First-principles data

| Formula | Symmetry | Theory | Mean distance from the Ni site to its 8 nearest neighbours [Å] |
|---|---|---|---|
| AuNi₃Sn₄ | C2/m | DFT (PBE) | 2.649 |
| AuIn₄NiSn₄ | C2 | DFT (PBEsol) | 2.676 |